Computed values

Compound & Symmetry & System & Method & Remark & Result \\
\hline
Ag₄Ni₄Bi & I4/mmm & on the lattice of Ag4Cd4Bi & PBEsol & - & magnetic moment 0.27 μB/atom \\
ZrRhPdCo & Pmmm & - & PBEsol & without LO-TO splitting & highest zone-center phonon 231 cm-1 \\
PbMgS₂ & R3̄m & at 1.5 GPa & revTPSS & - & calculated smallest direct gap 1.512 eV \\
Mn₂OsSi & F4̄3m & - & OFR2 & - & density of states within about 0.2 eV of the Fermi level 0.310 states/eV per atom; mean Fermi velocity 2.329 10⁵ m/s; spin polarisation near the Fermi level 84.65 %; largest spin moment on one atom 2.466 μB \\
Ba₃CdO₄ & Cmmm & - & MGGAC & - & electron effective mass 0.39 m_e \\
Sr₂RuRhO₆ & R3̄ & - & HSEsol & - & calculated band gap 1.24 eV \\
MgSc4Ir2 & R-3m & - & PBEsol & without LO-TO splitting & highest zone-center phonon 308 cm-1 \\
CrPt5 & P4/mmm & - & optB86b-vdW & doubtful: it includes the strain energy of another functional's geometry & formation energy -0.11 eV/atom \\
Hf4Ru5Zn & P4/mmm & - & PBEsol & - & volume 15.9 Å³/atom \\
LuCu₂GeP & I4mm & - & MS-B86bl & - & volume 15.4 Å³/atom \\
Cd₂HgS₂Se & Imm2 & - & PBEsol & - & lowest optical phonon at the zone centre (negative if imaginary) 28.91 cm⁻¹ \\
Y3HfN4 & Cmmm & - & HSE06 & doubtful: it includes the strain energy of another functional's geometry & formation energy -1.92 eV/atom \\